Computed values

- monoclinic hafnium(IV) oxide (P2₁/c), C–La defect pair (C_{O}–La_{Hf}), at the O site with 3 Hf neighbors (average distance 2.08 Å), spin moment 2 μB in the +1 charge state and 1 μB in the 0 charge state, with the 0 charge state in a metastable structure: DFT (r2SCAN) (remark: it has rearranged away from the named sites; one charge is never the lowest (negative U); the host also self-traps holes; from an extrapolated curve; such barriers missed their lab check, and real ones can be far lower) ΔE_b for hole capture, q = 0 (classical, from potential energy curves along the configuration coordinate) 0.31 eV